Computed values

HISS gives Ag on the Ga site in beta-gallium sesquioxide (C2/m, monoclinic) (on the Ga site with 6 O neighbours at a mean 2.00 Å, net spin 2 μB at charge 0 and 1 μB at charge -1) (remark: this method missed its lab check) a (1-/0) defect level above the top of the valence band of 2.66 eV and a (1-/0) defect level below the bottom of the conduction band of 2.73 eV.
DD-RSH-CAM predicts that In on the Zr site in ZrO2 (zirconium(IV) oxide) (Pca21, orthorhombic) (remark: this method missed its lab check) has a (1-/1+) defect level above the top of the valence band of 1.61 eV and a (1-/1+) defect level below the bottom of the conduction band of 4.85 eV.
r²SCAN+rVV10 gives Mg substituting for Ga in free-standing monolayer GaS (remark: such values missed their lab check) a (0/1+) defect level above the top of the valence band of 0.36 eV, a (0/1+) defect level below the bottom of the conduction band of 2.45 eV, a (+1/0) charge transition level relative to the vacuum level of -6.13 eV, a (1-/0) defect level above the top of the valence band of 1.11 eV, a (1-/0) defect level below the bottom of the conduction band of 1.69 eV and a (0/-1) charge transition level relative to the vacuum level of -5.38 eV.
HSE predicts that F on O's site next to N on O's site in MgO (Fm-3m) (in its lowest form at each charge) (remark: not checked against measurements) has a (0/1+) defect level above the top of the valence band of 1.99 eV, a ∂(ε(+1/0) − E_VBM)/∂P of 2 meV/GPa and a pressure coefficient of EC − ε(+1/0) of 63 meV/GPa.
DD-r²SCAN gives Na on the Hf site in monoclinic hafnium(IV) oxide (P21/c, monoclinic) (net spin 1 μB at charge 0 and 0 μB at charge -1, in a metastable form at charge 0) a (1-/0) defect level above the top of the valence band of 1.56 eV and a (1-/0) defect level below the bottom of the conduction band of 5.02 eV.
HSE gives As on Si's site next to interstitial H in α-quartz SiO2 (P3221) (net spin 1 μB at charge -1 and 0 μB at charge -2, in a metastable form at charge -2) (remark: it has rearranged away from the named sites; one charge is never the lowest (negative U); the pair isn't bound at some charges) a (2-/1-) defect level above the top of the valence band of 7.55 eV and a (2-/1-) defect level below the bottom of the conduction band of 0.28 eV.
r²SCAN gives a Si-on-Hf antisite in HfSiO4 (hafnium(IV) silicate) (I41/amd, tetragonal) (in its lowest form at each charge) (remark: not checked against measurements) a (1-/0) defect level above the top of the valence band of 4.33 eV, a ∂(ε(0/-1) − E_VBM)/∂P of 90 meV/GPa and a pressure coefficient of EC − ε(0/-1) of -65 meV/GPa.
r²SCAN+rVV10 predicts that In_Sn in free-standing monolayer 1T-SnS2 (remark: such values missed their lab check) has a (1-/1+) defect level above the top of the valence band of 0.50 eV, a (1-/1+) defect level below the bottom of the conduction band of 1.45 eV and a (+1/-1) charge transition level relative to the vacuum level of -6.61 eV.
DD-RSH-CAM predicts that interstitial Mo in α-SnO (P4/nmm) (remark: an unsure finite-size correction; a lower state may be missing; less sure for a partly filled d or f shell; the host's gap may be too wide; this method missed its lab check) has a (0/1+) defect level above the top of the valence band of 0.43 eV and a (0/1+) defect level below the bottom of the conduction band of 0.07 eV.
HSE predicts that CO on Se's site in free-standing monolayer 2H-WSe2 (remark: such values missed their lab check) has a (2-/1-) defect level above the top of the valence band of 2.43 eV, a (2-/1-) defect level below the bottom of the conduction band of -0.35 eV and a (-1/-2) charge transition level relative to the vacuum level of -3.05 eV.
dielectric-dependent range-separated hybrid r²SCAN gives a vacancy of S beside a vacancy of S across the layer in free-standing monolayer 1T-HfS2 (remark: a shallow level, mostly set by the cell's size; depends on the cell's size; such values missed their lab check) a (1+/2+) defect level above the top of the valence band of 2.01 eV, a (1+/2+) defect level below the bottom of the conduction band of 1.05 eV, a (+2/+1) charge transition level relative to the vacuum level of -5.49 eV, a (0/1+) defect level above the top of the valence band of 2.38 eV, a (0/1+) defect level below the bottom of the conduction band of 0.68 eV and a (+1/0) charge transition level relative to the vacuum level of -5.12 eV.
r²SCAN+rVV10 on r²SCAN geometries predicts that an extra Ru atom in amorphous Ta3N5 (mean over cells' lowest sites) (remark: not checked against measurements; a learned potential made the glass; charge or spin leaves the guest in some cells) has a (1+/2+) defect level above the top of the valence band of 1.30 eV and a (0/1+) defect level above the top of the valence band of 1.43 eV.
HSE predicts that the O–O complex (O_i–O_i) in bixbyite diindium trioxide (Ia-3, cubic) (in its lowest form at each charge) (remark: not checked against measurements) has a (0/1+) defect level above the top of the valence band of 1.10 eV, a ∂(ε(+1/0) − E_VBM)/∂P of -10 meV/GPa and a pressure coefficient of EC − ε(+1/0) of 47 meV/GPa.
PBEsol on r²SCAN geometries predicts that a single Ca interstitial in amorphous SiOₓ, x = 1.5 (mean over cells' lowest sites) (remark: not checked against measurements; the glass is a bond-switching model) has a (1+/2+) defect level above the top of the valence band of 1.24 eV.
r²SCAN with HSE06 band edges gives the Ti interstitial in alpha-calcium difluoride (remark: a lower state may be missing; less sure for a partly filled d or f shell; an unsure finite-size correction; the host's gap may be too narrow) a (1+/2+) defect level above the top of the valence band of 7.52 eV and a (1+/2+) defect level below the bottom of the conduction band of 1.92 eV.
When Si (Fd-3m) is measured, the defect level above the valence band is 0.32 eV (for Zr, double donor, interstitial, activation energy) and the defect level above the valence band is 0.32 eV (single crystal, for Zr, double donor, interstitial, DLTS). DD-r²SCAN predicts that the Zr interstitial in c-elemental silicon (net spin 2 μB at charge +2 and 3 μB at charge +1) (remark: the spin is unsure) has a (1+/2+) defect level above the top of the valence band of 0.22 eV and a (1+/2+) defect level below the bottom of the conduction band of 0.93 eV.
HSE gives Br on the O site in alpha-aluminum(III) oxide (net spin 1 μB at charge +4 and 2 μB at charge +3, in a metastable form at charge +3) (remark: it has rearranged away from the named sites; one charge is never the lowest (negative U); the spin is unsure; an unsure charge correction) a (3+/4+) defect level above the top of the valence band of 1.43 eV and a (3+/4+) defect level below the bottom of the conduction band of 6.69 eV.
r²SCAN+rVV10 with HSE06 band edges gives C on the Sb site in rhombohedral diantimony tritelluride (R-3m, rhombohedral) (remark: an unsure finite-size correction; spin-orbit coupling matters here, and is left out; a charge may not be stable; this method missed its lab check) a (0/1+) defect level above the top of the valence band of 0.10 eV, a (0/1+) defect level below the bottom of the conduction band of 0.33 eV, a (1-/0) defect level above the top of the valence band of 0.23 eV and a (1-/0) defect level below the bottom of the conduction band of 0.20 eV.
r²SCAN with HSE06 band edges + a polaron self-interaction correction gives Na on the Zr site in ordered Hf0.5Zr0.5O2 (P21, monoclinic) (an ordered alloy) (remark: a charge may not be stable; the host's gap may be too narrow; the carriers probably lie mostly on the host's atoms) a (2-/1-) defect level above the top of the valence band of 1.31 eV, a (2-/1-) defect level below the bottom of the conduction band of 4.39 eV, a (3-/2-) defect level above the top of the valence band of 1.40 eV and a (3-/2-) defect level below the bottom of the conduction band of 4.31 eV.
rev-vdW-DF2 gives N_ad on free-standing ML phosphorene (remark: the same atoms are lower as another defect; such values missed their lab check) a (0/1+) defect level above the top of the valence band of 0.10 eV, a (0/1+) defect level below the bottom of the conduction band of 0.68 eV, a (+1/0) charge transition level relative to the vacuum level of -5.05 eV, a (1-/0) defect level above the top of the valence band of 0.57 eV, a (1-/0) defect level below the bottom of the conduction band of 0.21 eV and a (0/-1) charge transition level relative to the vacuum level of -4.58 eV.
HSE predicts that O interstitial in amorphous In-Zn-O (In:Zn = 5:1) (at a site where it rests at charge 0 as a peroxide ion, with O bonded to In at 2.24 Å, In at 2.26 Å, In at 2.48 Å, and O bonded to Zn at 1.99 Å, In at 2.16 Å, In at 2.47 Å) (remark: a learned potential made the glass; not checked against measurements, and a related check on crystals missed; one site in one model) has a (2-/0) defect level above the top of the valence band of 1.33 eV.
HSE gives Mn on B's site in BN (F-43m) (in its lowest form at each charge) (remark: the spin is unsure; not checked against measurements) a (1-/0) defect level above the top of the valence band of 2.90 eV, a ∂(ε(0/-1) − E_VBM)/∂P of 9 meV/GPa and a pressure coefficient of EC − ε(0/-1) of -6 meV/GPa.
DD-RSH-CAM gives B on Si's site in Si2CN4 (Aea2) (remark: a lower state may be missing; this method missed its lab check) a (0/1+) defect level above the top of the valence band of 0.41 eV, a (0/1+) defect level below the bottom of the conduction band of 7.06 eV, a (1-/0) defect level above the top of the valence band of 2.60 eV and a (1-/0) defect level below the bottom of the conduction band of 4.86 eV.
HSEsol gives Ni on the Y site in C-type yttrium sesquioxide (in its lowest form at each charge) (remark: not checked against measurements) a (1-/0) defect level above the top of the valence band of 1.58 eV, a ∂(ε(0/-1) − E_VBM)/∂P of 40 meV/GPa and a pressure coefficient of EC − ε(0/-1) of -13 meV/GPa.
DD-RSH-CAM gives Nb on Si's site in zinc-blende GeSi (F-43m) (remark: less sure for a partly filled d or f shell) a (1-/0) defect level above the top of the valence band of 0.51 eV and a (1-/0) defect level below the bottom of the conduction band of 0.50 eV.
r²SCAN with HSE06 band edges + a hydrogenic model with r²SCAN's band mass gives Sb on Si's site in beta-MoSi2 (P6222) (remark: an unsure finite-size correction; this method missed its lab check) a (0/1+) defect level above the top of the valence band of 0.54 eV and a (0/1+) defect level below the bottom of the conduction band of 0.00 eV.
HSE predicts that Ru on Mo's site in 2H-MoS2 (P63/mmc) (remark: less sure for a partly filled d or f shell) has a (0/1+) defect level above the top of the valence band of 0.32 eV and a (0/1+) defect level below the bottom of the conduction band of 1.13 eV.
DD-r²SCAN predicts that Tc on the Ga site in wurtzite gallium mononitride (net spin 1 μB at charge +1 and 0 μB at charge 0) has a (0/1+) defect level above the top of the valence band of 2.63 eV and a (0/1+) defect level below the bottom of the conduction band of 1.06 eV.
r²SCAN+rVV10 predicts that S-for-Sn substitution in suspended single-layer SnS with puckered (phosphorene-like) structure (remark: one charge is never the lowest in HSE06 (negative U); such values missed their lab check) has a (1+/2+) defect level above the top of the valence band of -0.08 eV, a (1+/2+) defect level below the bottom of the conduction band of 1.95 eV and a (+2/+1) charge transition level relative to the vacuum level of -5.03 eV.
r²SCAN with HSE06 band edges predicts that the C interstitial in α-trisilicon tetranitride (remark: a lower state may be missing; a charge may not be stable; an unsure finite-size correction; the carriers may be the host's own; the host's gap may be too narrow) has a (2+/4+) defect level above the top of the valence band of 0.01 eV and a (2+/4+) defect level below the bottom of the conduction band of 6.12 eV.
r²SCAN with HSE06 band edges gives Ru on the Li site in ferroelectric lithium metatantalate (R3c, rhombohedral) (remark: less sure for a partly filled d or f shell; the host's gap is unsure) a (2+/3+) defect level above the top of the valence band of 2.59 eV, a (2+/3+) defect level below the bottom of the conduction band of 2.85 eV, a (1+/2+) defect level above the top of the valence band of 2.99 eV and a (1+/2+) defect level below the bottom of the conduction band of 2.45 eV.
HISS predicts that In on the Si site in 4H-carborundum (on the hexagonal site of Si, net spin 1 μB at charge 0 and 0 μB at charge -1) (remark: this method missed its lab check) has a (1-/0) defect level above the top of the valence band of 0.57 eV and a (1-/0) defect level below the bottom of the conduction band of 3.11 eV.